First-principles data

Compound & Symmetry & System & Theory & Mean electron mass [electron masses] \\
\hline
SnSi$_{5}$C$_{6}$ & P3m1 & -2.4% biaxial strain parallel to (0001) & DFT (PBE) & 0.54 \\